{"formula": "the gas-phase reaction [Ga(vinyl)3]2 → 2 Ga(vinyl)3", "xc": "r2SCAN-D4//PBE0-D3(BJ)", "remark": "not checked against measurements; the dimer is a loose pair", "dissociation enthalpy at 298 K [kJ/mol]": 64.3}
{"formula": "gas-phase reaction [Lu(OiPr)3]2 → 2 Lu(OiPr)3", "xc": "r2SCAN-D4//PBE0-D3(BJ)", "remark": "not checked against measurements", "dissociation enthalpy at 298 K [kJ/mol]": 315.2}
{"formula": "gas-phase reaction [GaMe2(SMe)]2 → 2 GaMe2(SMe)", "xc": "PBE0-D3(BJ)", "remark": "not checked against measurements", "dissociation enthalpy at 298 K [kJ/mol]": 145.2, "reaction entropy at 298 K and 1 bar [J/(mol K)]": 209}
{"formula": "gas-phase reaction [Y(SMe)3]2 → 2 Y(SMe)3", "xc": "ωB97M-V//PBE0-D3(BJ)", "remark": "not checked against measurements", "dissociation enthalpy at 298 K [kJ/mol]": 306.2, "Gibbs energy of reaction at 298 K and 1 bar [kJ/mol]": 241, "Gibbs energy of reaction at 500 K and 1 bar [kJ/mol]": 199, "Gibbs energy of reaction at 700 K and 1 bar [kJ/mol]": 160}
{"formula": "the gas-phase reaction [LaMe3]2 → 2 LaMe3", "xc": "ωB97M-V//PBE0-D3(BJ)", "remark": "not checked against measurements", "dissociation enthalpy at 298 K [kJ/mol]": 228.0, "Gibbs energy of reaction at 298 K and 1 bar [kJ/mol]": 171, "Gibbs energy of reaction at 500 K and 1 bar [kJ/mol]": 133, "Gibbs energy of reaction at 700 K and 1 bar [kJ/mol]": 96}
{"formula": "the gas-phase reaction [InH2Cl]2 → 2 InH2Cl", "xc": "CCSD(T)//PBE0-D3(BJ)", "remark": "not checked against measurements", "dissociation enthalpy at 298 K [kJ/mol]": 132.0}
{"formula": "gas-phase reaction [YF3]2 → 2 YF3", "xc": "ωB97M-V//PBE0-D3(BJ)", "remark": "not checked against measurements", "dissociation enthalpy at 298 K [kJ/mol]": 252.9, "Gibbs energy of reaction at 298 K and 1 bar [kJ/mol]": 202, "Gibbs energy of reaction at 500 K and 1 bar [kJ/mol]": 166, "Gibbs energy of reaction at 700 K and 1 bar [kJ/mol]": 131}
{"formula": "gas-phase reaction Ni2Cl4 → 2 NiCl2", "xc": "r2SCAN+rVV10//PBE0-D3(BJ)", "remark": "not checked against measurements; a ground state's spin is unsure", "dissociation enthalpy at 298 K [kJ/mol]": 131.4}